3C-SiC (F-43m), Mg on Si's site, 3C polytype, charge 0, spin 1, about C3v symmetry; PBEsol on HSE06 geometries (remark: such values missed their lab check; not corrected for spin contamination); spin-spin contribution to the zero-field splitting D 1291 MHz; spin-spin ZFS parameter abs(ESS) 0.00 MHz